## NbSc<sub>2</sub>Si<sub>2</sub> [P4/mbm]
BLYP results
DOS within ~0.4 eV of E<sub>F</sub>: 0.857 states/eV per atom

## SnCo<sub>2</sub>Mn [Fm-3m]
r²SCAN results
DOS within ~0.4 eV of E<sub>F</sub>: 0.474 states/eV per atom
spin polarization around the Fermi energy: 15.63 %
highest spin moment of any atom: 3.285 μB
lab value: ordered moment = 3.6 μB (L2_1, for Mn)

## Hf3TiSe6Te2 [P2/m], I substituting for Se (next to 3 Hf), 1 in 24
SCAN+rVV10 results
DOS within ~0.4 eV of E<sub>F</sub>: 0.327 states/eV per atom

## austenite (Fe), Al<sub>Fe</sub>, 1 in every 27 substituted
DFT-LDA results
DOS within ~0.4 eV of E<sub>F</sub>: 1.763 states/eV per atom
spin polarization around the Fermi energy: -9.17 %
net μ<sub>spin</sub> per cell: 58.64 μB
highest spin moment of any atom: 2.303 μB